Formula & Space group & Case & Theory & Remark & Specific surface energy [J m-2] \\
\hline
SiN$_{2}$ & Pa-3, no. 205 & (001)-oriented surface, 11.1 Å slab & HSE06 & - & 2.48 \\
PbSnSSe & Cm & (010) surface, 12.6 Å film & HSE06 & - & 0.10 \\
PtAu4Cu5 & P4/mmm & (101) surface, 11.0 Å film & EAM (force field) & - & 1.62 \\
TaAs & P6$_{3}$/mmc, no. 194 & (10-10)-oriented surface, 17.3 Å slab & LDA & doubtful: it includes the strain energy of another functional's geometry & 1.85 \\